DFT results

DFT-r2SCAN predicts that S_B in AlB2-type ZrB2 (1 of 16 replaced) has a lattice constant a of 3.197 Å, a lattice constant c of 3.580 Å, a mean distance from the doped site to its 3 nearest neighbours of 2.017 Å and a change in volume per atom of 2.652 %.

DFT-HSE06 predicts that a (010)-oriented surface of cadmium mercury zinc selenide (CdHgZnSe3) in Cm (6.3 Å slab) has a surface energy of 0.29 J/m2.

DFT-r2SCAN predicts that neutral V_Ti (site 2 of 2) in Ti4GeC2P in P-6m2 (32-atom host supercell) has a mean outward shift of the defect site's first shell of neighbours of 0.097 Å and a largest shift of a host atom of 0.097 Å.

r2SCAN+D3(BJ) predicts that a neutral Bi-on-Te antisite (next to 3 Bi) in BiInTe3 in P-1 (30-atom cell) has a mean outward shift of the defect site's first shell of neighbours of -0.067 Å and a largest shift of a host atom of 0.449 Å.